First-principles data

* orthorhombic Sr<sub>2</sub>Cu in Pnma, La at the Sr position (La<sub>Sr</sub>) (site 1 of 2), site fraction 1/16: r2SCAN meta-GGA density of electronic states g(E) within roughly 0.4 eV on either side of the Fermi level 0.868 states/eV per atom
* rhombohedral Ru<sub>3</sub>Co<sub>2</sub>Ni<sub>2</sub>(10-11) slab in R-3m, 8.9 Å slab: BEEF-vdW total magnetic moment per atom 0.67 μB/atom
* orthorhombic RbSr<sub>2</sub>BiO<sub>5</sub> in Immm, F at the O position (F<sub>O</sub>) (6-fold site), site fraction 1/20: HSE06 hybrid DFT calculated largest energy gap near the Fermi level 2.288 eV, calculated gap between the highest occupied and lowest unoccupied levels 0.000 eV
* orthorhombic Pb<sub>5</sub>SSe<sub>2</sub>Te<sub>2</sub>(100) slab in Immm, 8.8 Å slab: vdW-DF2 calculated electronic band gap 0.57 eV
* Si5C7 in Pmm2, Bi substituting for Si (site 4 of 5), 1 in 20: MS-PBEl density of electronic states g(E) within roughly 0.4 eV on either side of the Fermi level 0.133 states/eV per atom
* W2MoGe2Si4 in I4mm, (110) surface, 4.6 Å film: r2SCAN meta-GGA nearest-neighbor distance averaged over all atoms 2.527 Å, film thickness t from the outermost nuclear positions 3.140 Å, shortest interatomic distance 2.475 Å
* rutile VO2 in P42/mnm, Ag substituting for V, 1 in 8: r2SCAN meta-GGA cell length a 4.605 Å, cell length c 2.946 Å, average of the 6 shortest interatomic distances from the doping site 2.215 Å, ΔV/V (per-atom volumes) 6.844 %
* orthorhombic La<sub>2</sub>AlSi in Amm2: PET-OMAD-S (machine-learned potential) average volume per atom 26.5 A^3/atom
* MnAsS4 in C2/m: HSE06 hybrid DFT calculated electronic band gap 0.00 eV
* monoclinic SrBi<sub>2</sub>O<sub>4</sub> in C2/m, Na at the Bi position (Na<sub>Bi</sub>) (site 2 of 2), site fraction 1/8: optPBE-vdW (remark: doubtful: the moment doesn't fit the electron count, so bands are partly filled on this k-mesh) total magnetic moment per cell 1.333 μB, largest on-site spin moment 0.635 μB
* tetragonal Ta<sub>2</sub>Pt(101) slab in I4/mcm, 12.0 Å slab: DFT (PBEsol) calculated electronic band gap 0.00 eV
* tetragonal In<sub>4</sub>GaP<sub>5</sub>(100) slab in I-4, 13.7 Å slab: HSE03 calculated electronic band gap 1.53 eV [measured: bulk Ga0.2In0.8P (alloy, F-43m): band gap 1.54 eV (single crystal, 300 K, direct, absorption)]
* WCo5Pt6 in Cmmm, (010) surface, 17.0 Å film: HSE06 hybrid DFT density of electronic states g(E) within roughly 0.2 eV on either side of the Fermi level 0.377 states/eV per atom, near-E<sub>F</sub> spin polarization 11.21 %, largest on-site spin moment 2.434 μB
* triclinic Ag<sub>3</sub>Zn<sub>4</sub>Al<sub>4</sub>(100) slab in P-1, 14.1 Å slab: vdW-DF-cx WF 4.14 eV
* cubic zirconium nitride(001) slab, 11.4 Å slab: DFT-LDA WF 2.56 eV [measured: ZrN (Fm-3m): work function 3.9 eV]
* Ta4Ir5Zn in P4/mmm, (101) surface, 11.4 Å film: r2SCAN meta-GGA density of electronic states g(E) within roughly 0.2 eV on either side of the Fermi level 0.676 states/eV per atom
* tetragonal HfNb<sub>2</sub>CN<sub>2</sub> in I4mm: DFT (PBEsol) C33 542.8 GPa, C44 121.8 GPa, ν<sub>H</sub> 0.261, longitudinal wave velocity of the polycrystalline aggregate 7.184 km s⁻¹, transverse sound velocity v<sub>t</sub> of the polycrystalline aggregate 4.085 km s⁻¹, Debye temperature (elastic) 606.9 K
* CaMg6Y2 in P6/mmm: DFT (PBEsol) average volume per atom 26.2 A^3/atom
* InGa5As4Sb2 in P3m1: r2SCAN0 calculated largest energy gap near the Fermi level 1.043 eV, calculated gap between the highest occupied and lowest unoccupied levels 1.043 eV
* triclinic Pt<sub>3</sub>BSi<sub>8</sub>P<sub>6</sub> in P1, small pair separation: BEEF-vdW (remark: doubtful: it includes the strain energy of another functional's geometry) E<sub>int</sub> of the pair (< 0 for attraction) -0.062 eV
* K3NaZn2Sn2 in Pm, neutral K vacancy (site 3 of 3), 32-atom cell, from the pure elements: DFT-LDA (remark: doubtful: it includes the strain energy of another functional's geometry) ΔE<sub>f</sub> 1.24 eV
* beta-cobalt pyroarsenate(110) slab, 5.0 Å slab: HSE06 hybrid DFT largest on-site spin moment 2.673 μB
* BiAs3S6 in P21/m: r2SCAN+D3(BJ) average spacing between adjacent layers 9.261 Å
* Pt3In in I4/mmm, (100) surface, 8.1 Å film: BLYP density of electronic states g(E) within roughly 0.2 eV on either side of the Fermi level 0.813 states/eV per atom